Computed values

## MgRh2 (Fd-3m, No. 227), Ir_Rh center, site fraction 1/16
r2SCAN results
ΔE_sub: 0.05 eV

## Ta3NbW8 (P3m1, No. 156), Vac_Ta[0] center (next to 1 Nb and 7 W), 36-atom supercell, elemental reference states
PBEsol results
energy of formation: 4.10 eV

## V3Mo3B4 (C2, No. 5), Cr_V center (6-fold site), site fraction 1/9
LDA results
density of states within about 0.4 eV of the Fermi energy: 0.509 states/eV per atom

## TaNbVN3 (P3m1), C substituting for N (next to 3 Nb and 3 Ta), 16.7% C
LDA (VWN) results
density of states within about 0.4 eV of the Fermi energy: 0.337 states/eV per atom

## SrFe2NAs (Cmcm)
r2SCAN results
Debye temperature (elastic): 476.2 K

## Mo2CoB2 (Immm, No. 71)
MS-PBEl results
remark: doubtful: it includes the strain energy of another functional's geometry
ΔH_f: -0.47 eV/atom

## BaCaZnN2 (I4mm, No. 107)
HSE06 results
unit cell dimension a: 3.956 Å
unit-cell parameter c: 12.66 Å
density ρ: 4.539 g cm⁻³
avg. NN distance r_NN: 2.078 Å
average bond length from Ba to its 5 closest atoms: 2.753 Å

## SrZrSb2O8 (Cmmm, No. 65)
HSE06 results
average volume per atom: 13.2 Å3/atom

## RbTiSe2, (001) film, about 8 Å thick (on the ordered crystal's own axes), with Te for the outermost Se
HSE06 results
theoretical band gap: 1.27 eV

## InAl7P4As4 (Pm), neutral As interstitial, 32-atom cell, from the pure elements
r2SCAN results
energy of formation: 3.57 eV

## Mo4C3 (R3m, No. 160), Vac_Mo[0] center (site 2 of 4), cell size N_atoms = 28
HSE06 results
remark: doubtful: the average over energy may be far from the value at the Fermi level itself, and can even change the other way
density of states within about 0.4 eV of the Fermi energy: 0.337 states/eV per atom

## MgCdSSe (Cm)
vdW-DF-cx results
m_h* (harmonic average over directions): 0.508 mₑ

## In7GaSe8 (R3m, No. 160), 2D sheet, 1 monolayer
rev-vdW-DF2 results
remark: doubtful: it includes the strain energy of another functional's geometry
ΔH_f: -0.43 eV/atom

## La3PdAl3Si2 (P31m, No. 157)
r2SCAN results
density of states within about 0.4 eV of the Fermi energy: 0.462 states/eV per atom

## TaCoNiSi3 (R3m, No. 160), Mn_Co center, site fraction 1/4
PBEsol results
density of states within about 0.4 eV of the Fermi energy: 0.305 states/eV per atom

## LaSc3Al4O12 (Im-3m, No. 229)
PBEsol results
ΔH_f: -3.09 eV/atom

## CuInGa3(0 1 0) surface (P21/m, No. 11), d_slab = 7.8 Å
HSE06 results
theoretical band gap: 0.00 eV

## Sr4HfCoO8 (Cmmm, No. 65), Vac_Sr[0] center (site 2 of 2), cell size N_atoms = 28
PBEsol results
density of states within about 0.4 eV of the Fermi energy: 0.439 states/eV per atom
spin polarization near the Fermi level: -71.90 %
net spin magnetic moment per cell: 4 μ_B
maximum spin magnetic moment on a single atom: 1.157 μ_B

## La5RuSn2(0 1 0) surface (Pbam, No. 55), d_slab = 18.7 Å
HSE06 results
theoretical band gap: 0.00 eV

## Ca2Ag5Zn2 (P4/mmm, No. 123), Vac_Ag[0] center (next to 2 Zn), 36-atom supercell, elemental reference states
r2SCAN results
energy of formation: 0.58 eV

## PtPd6Au2(1 0 0) surface (C2/m, No. 12), d_slab = 8.3 Å
r2SCAN+SOC results
density of states within about 0.2 eV of the Fermi energy: 1.503 states/eV per atom

## ZrTeHI, 2D sheet
r2SCAN results
unit cell dimension a: 3.789 Å
vertical distance between the top and bottom atoms: 4.025 Å

## magnesium boron nitride (P4/mmm, No. 123)
r2SCAN results
remark: doubtful
m_h* (harmonic average over directions): 1.045 mₑ

## BaPtZn(11-20) surface (P-6m2, No. 187), d_slab = 17.5 Å
HSE06 results
remark: doubtful: it includes the strain energy of another functional's geometry
E_surf: 0.66 J m⁻²

## stannite Cu2CdSnS4 (I-42m), Mn substituting for Sn, 1 in 4
HSE06 results
remark: doubtful: the moment doesn't fit the electron count, so bands are partly filled on this k-mesh
theoretical widest band gap in the vicinity of the Fermi level: 0.834 eV
theoretical gap between the highest occupied and lowest unoccupied levels: 0.000 eV
net spin magnetic moment per cell: 3.248 μ_B
maximum spin magnetic moment on a single atom: 4.135 μ_B
measured: undoped Cu2CdSnS4 (tetragonal, I-42m): band gap = 1.4 eV

## MgYSc4Se8 (R3m), neutral Mg-on-Se antisite (next to 1 Mg and 3 Sc), 28-atom cell
HSE06 results
density of states within about 0.4 eV of the Fermi energy: 0.490 states/eV per atom

## CaPd4Al6 (P-6m2, No. 187), Ni_Pd center (9-fold site), site fraction 1/12
M06-SX results
density of states within about 0.4 eV of the Fermi energy: 0.247 states/eV per atom

## Cs2MgCdBi2 (P-4m2)
ωB97X results
remark: doubtful
theoretical widest band gap in the vicinity of the Fermi level: 4.559 eV
theoretical gap between the highest occupied and lowest unoccupied levels: 4.559 eV

## NbPt3, thin film exposing the (100) face, ca. 9 Å thick, outermost platinum exchanged for nickel
HSE06 results
density of states within about 0.2 eV of the Fermi energy: 0.464 states/eV per atom

## HfZrC (P3m1, No. 156), O_C center, site fraction 1/9
r2SCAN+D3(BJ)-ATM results
ΔE_sub: -3.47 eV

## Ti2AlN (R3m, No. 160), Vac_Ti[0] center (site 2 of 2), 28-atom supercell, elemental reference states
optB88-vdW results
remark: doubtful: it includes the strain energy of another functional's geometry
energy of formation: 3.33 eV

## RaB2PbO6 (R-3), Zn dopant on a B site, substitution level 1/8
HSE06 results
theoretical widest band gap in the vicinity of the Fermi level: 1.980 eV
theoretical gap between the highest occupied and lowest unoccupied levels: 0.747 eV
net spin magnetic moment per cell: 1 μ_B
maximum spin magnetic moment on a single atom: 0.241 μ_B